a mean-field microkinetic model on rev-vdW-DF2 (worse than guessing on published processes) gives thermal ALD of CoAl on Al/Co-terminated CoAl(110) from Co(CH2CHCH2)(CO)3, then Al(C2H5)3 (doses: 10 Pa for 2 s then 100 Pa for 10 s, with 5 s purges) (remark: this model missed its lab check; growth from the precursor alone may be false; the model has no sink for the precursor's carbon, so any that stays limits growth; no growth of CoAl, with solid C favoured; that may be false, as this functional puts deposition too far uphill; not yet steady) a net Al growth per cycle (100 °C) of 0.088 atoms/nm² and a net Co growth per cycle (100 °C) of 0.088 atoms/nm².
a mean-field microkinetic model on rev-vdW-DF2 (worse than guessing on published processes) gives thermal ALD of RuAl on Al-terminated RuAl(100) from Ru(chd)(CO)3, then Al(CH3CH(CH2)CH3)3 (doses: 10 Pa for 2 s then 100 Pa for 10 s, with 5 s purges, chd: 1,3-cyclohexadiene) (remark: this model missed its lab check; growth from the precursor alone may be false; the model has no sink for the precursor's carbon, so any that stays limits growth; the cycles deposit an excess of the co-reactant's metal, with solid Al2O3 favoured; the co-reactant alone keeps depositing its own metal) a net Al growth per cycle (200 °C) of 230 atoms/nm², a net Ru growth per cycle (200 °C) of 0.00 atoms/nm², a net Al growth per cycle (300 °C) of 8600 atoms/nm² and a net Ru growth per cycle (300 °C) of 0.00 atoms/nm².
a mean-field microkinetic model on optB88-vdW//rev-vdW-DF2 (worse than guessing on published processes) predicts that thermal ALD of TiAl on Al-terminated γ-TiAl(110) from Ti(C6H6)2, then AlH(CH3)2 (doses: 10 Pa for 2 s then 100 Pa for 10 s, with 5 s purges) (remark: this model missed its lab check; the model has no sink for the precursor's carbon, so any that stays limits growth; saturation is unsure, as dense layers rebuild the surface; no growth of TiAl, with solid TiC favoured; that may be false, as this functional puts deposition too far uphill; the lack of growth may be false, as a ligand can't leave in the model) has a net Al growth per cycle (100 °C) of 0.00 atoms/nm² and a net Ti growth per cycle (100 °C) of 0.00 atoms/nm².
a mean-field microkinetic model on optB88-vdW//rev-vdW-DF2 (worse than guessing on published processes) gives a thermal ALD recipe for Al₃Ta that doses TaCl₅, Al(N(CH₃)₂)3 and H₂ in that order onto the Al-terminated Al₃Ta(110) substrate (doses: 10 Pa for 2 s then 100 Pa for 10 s then 100 Pa for 10 s, with 5 s purges) (remark: this model missed its lab check; saturation is unsure, as dense layers rebuild the surface; self-limited growth, off the film's composition, with solid TaC favoured; not yet steady) a net Al growth per cycle (200 °C) of 0.00 atoms/nm² and a net Ta growth per cycle (200 °C) of 0.23 atoms/nm².
a mean-field microkinetic model on RPBE//rev-vdW-DF2 (worse than guessing on published processes) predicts that NiAl thermal ALD with alternating Ni(CH₂CHCH₂)₂ and Al(C₂H₅)₃ pulses, Ni(CH₂CHCH₂)₂ first, on NiAl(110) with mixed Al–Ni termination (doses: 10 Pa for 2 s then 100 Pa for 10 s, with 5 s purges) (remark: this model missed its lab check; growth from the precursor alone may be false; the model has no sink for the precursor's carbon, so any that stays limits growth; no growth of NiAl; that may be false, as this functional puts deposition too far uphill) has a net Al growth per cycle (100 °C) of 0.00 atoms/nm², a net Ni growth per cycle (100 °C) of 0.00 atoms/nm², a net Al growth per cycle (200 °C) of 0.00 atoms/nm², a net Ni growth per cycle (200 °C) of 0.00 atoms/nm², a net Al growth per cycle (300 °C) of 0.00 atoms/nm² and a net Ni growth per cycle (300 °C) of 0.00 atoms/nm².
a mean-field microkinetic model on rev-vdW-DF2 (worse than guessing on published processes) gives IrAl thermal ALD on Al/Ir-terminated IrAl(110) using Ir(CH₂CHCH₂)(CO)₃ followed by AlH₃(N(CH₃)₃) (doses: 10 Pa for 2 s then 100 Pa for 10 s, with 5 s purges) (remark: this model missed its lab check; growth from the precursor alone may be false; the model has no sink for the precursor's carbon, so any that stays limits growth; by-products leave only because the model's crowding weakens their binding; the cycles deposit an excess of the co-reactant's metal, off the film's composition, with solid AlN favoured; the amount may depend on the film's assumed reach; the co-reactant alone keeps depositing its own metal) a net Al growth per cycle (300 °C) of 160000 atoms/nm² and a net Ir growth per cycle (300 °C) of 4.2 atoms/nm².
a mean-field microkinetic model on r2SCAN+rVV10//rev-vdW-DF2 (worse than guessing on published processes) gives thermal ALD of CuAl2 on Al-terminated θ-CuAl2(001) from Cu(hfac)(vtms), then Al(C2H5)3 (doses: 10 Pa for 2 s then 100 Pa for 10 s, with 5 s purges, hfac: hexafluoroacetylacetonate, vtms: vinyltrimethylsilane, SiC5H12) (remark: this model missed its lab check; the model has no sink for the precursor's carbon, so any that stays limits growth; saturation is unsure, as dense layers rebuild the surface; no growth of CuAl2, with solid Al2O3 favoured; that may be false, as this functional puts deposition too far uphill) a net Al growth per cycle (100 °C) of 0.00 atoms/nm², a net Cu growth per cycle (100 °C) of 0.00 atoms/nm², a net Al growth per cycle (200 °C) of 0.00 atoms/nm² and a net Cu growth per cycle (200 °C) of 0.00 atoms/nm².
a mean-field microkinetic model on optB88-vdW//rev-vdW-DF2 (worse than guessing on published processes) gives thermal ALD of RhAl on Al/Rh-terminated RhAl(110) from RhCp(CO)2, then Al(C2H5)3 (doses: 10 Pa for 2 s then 100 Pa for 10 s, with 5 s purges) (remark: this model missed its lab check; the model has no sink for the precursor's carbon, so any that stays limits growth; no growth of RhAl, with solid C favoured; that may be false, as this functional puts deposition too far uphill; not yet steady) a net Al growth per cycle (200 °C) of 0.0079 atoms/nm² and a net Rh growth per cycle (200 °C) of 0.00 atoms/nm².
a mean-field microkinetic model on optB88-vdW//rev-vdW-DF2 (worse than guessing on published processes) gives thermal ALD of Al3Sc on Al/Sc-terminated Al3Sc(111) from Sc(N(CH3)2)3, then Al(C2H5)3 (doses: 10 Pa for 2 s then 100 Pa for 10 s, with 5 s purges) (remark: this model missed its lab check; growth from the precursor alone may be false; the model has no sink for the precursor's carbon, so any that stays limits growth; saturation is unsure, as dense layers rebuild the surface; no growth of Al3Sc, with solid ScN favoured; that may be false, as this functional puts deposition too far uphill) a net Al growth per cycle (200 °C) of 0.00 atoms/nm² and a net Sc growth per cycle (200 °C) of 0.00 atoms/nm².
a mean-field microkinetic model on RPBE//rev-vdW-DF2 (worse than guessing on published processes) predicts that thermal ALD of Al3Ti on Al-terminated Al3Ti(110) from Ti(N(CH3)2)3Cp, then Al(CH3)3 (doses: 10 Pa for 2 s then 100 Pa for 10 s, with 5 s purges) (remark: this model missed its lab check; the model has no sink for the precursor's carbon, so any that stays limits growth; saturation is unsure, as dense layers rebuild the surface; the cycles deposit an excess of the co-reactant's metal, with solid C favoured; the co-reactant alone keeps depositing its own metal) has a net Al growth per cycle (400 °C) of 20 atoms/nm² and a net Ti growth per cycle (400 °C) of 0.00 atoms/nm².